First-principles data

compound	symmetry	theory	optical absorption per unit volume of a small spherical particle in water between 400 and 700 nm [μm²/μm³]	optical absorption per unit volume of a small spherical particle in water between 700 and 1350 nm [μm²/μm³]
Zr5Zn4Al	P4/mmm	r2SCAN	13	4.4